Computed values

cubic BAs (F-43m), vacancy on B's site, charge -3 by DFT (r2SCAN) (remark: a lower structure may have been missed; this charge state may not be the stable one) -> distance of the 4 nearest-neighbour As atoms from the vacant lattice site 1.97 Å